Computed values

With HSE06+D3(BJ), we obtain for orthorhombic TiGeTe4 (Cmc21, No. 36) a theoretical VBM–CBM gap of 0.7 eV. Calculations on a neutral In-on-Sb antisite (In_Sb) (site 1 of 6) in monoclinic In3Ga4AsSb6 (Cm, No. 8) (pure-element reservoirs, 42-atom supercell) with PBEsol (remark: doubtful) yield a defect formation enthalpy ΔH_f of 1.3 eV.